First-principles data

Formula, Symmetry, Functional, Result
ZnCuTi4, "P4/mmm, No. 123", r2SCAN meta-GGA, plasma frequency 3.00 eV; rms Fermi velocity 2.77 ×10⁵ m/s; resistivity times mean free path 16.2 ×10⁻¹⁶ Ω m²; lowest plasma frequency 2.53 eV; highest plasma frequency 3.21 eV; resistivity times mean free path along best axis 14.2 ×10⁻¹⁶ Ω m²
CrK3Rb3Br8, "C2/m, No. 12", HSE06 hybrid DFT, calculated band gap 3.04 eV